DFT results

crystal & symmetry & theory & F$_{vib}$ including zero-point energy at 50 K [meV atom⁻¹] & F$_{vib}$ including zero-point energy at 100 K [meV atom⁻¹] & F$_{vib}$ including zero-point energy at 200 K [meV atom⁻¹] & F$_{vib}$ including zero-point energy at 298 K [meV atom⁻¹] & F$_{vib}$ including zero-point energy at 600 K [meV atom⁻¹] & F$_{vib}$ including zero-point energy at 1000 K [meV atom⁻¹] \\
\hline
NiMnF$_{6}$ & No. 148 & r2SCAN+U & 61 & 59 & 50 & 33 & -57 & -233 \\
ordered Ba$_{0.5}$Sr$_{0.5}$CuSeF & No. 99 & r²SCAN & 26 & 20 & -3 & -38 & -188 & -447 \\